DFT results

crystal	space group	system	method	lowest of the three principal plasma energies [eV]	middle principal plasma frequency normalised by the highest	R(800 nm) [%]	−Re(ε)/Im(ε) at a wavelength of 800 nm	color coordinate L*	CIELAB red–green component
Sc7Al3	Immm	wavelength: 800, thickness: 10	PBEsol	1.62	0.79	62	0.321	76	3